Simulation summary

| Formula | Space group | Theory | Result |
|---|---|---|---|
| HfZr2Se6 (hafnium zirconium selenide) | #162 | HSE06 | calculated direct band gap 1.87 eV |
| Ga4GeTe4 | I-4 | r2SCANh | calculated direct band gap 1.82 eV; calculated fundamental gap including spin–orbit effects 1.56 eV; mass density 5.44 g/cc; decomposition energy ΔEd (compound minus competing phases) 23 meV atom⁻¹ |
| PtSn3S8 (platinum tin sulfide) | #212 | HSE06+D3 | calculated direct band gap 2.54 eV; mass density 5.21 g/cc; decomposition energy ΔEd (compound minus competing phases) -1 meV atom⁻¹ |
| BiGaGe2Te6 | #146 | HSE06 | calculated direct band gap 1.28 eV |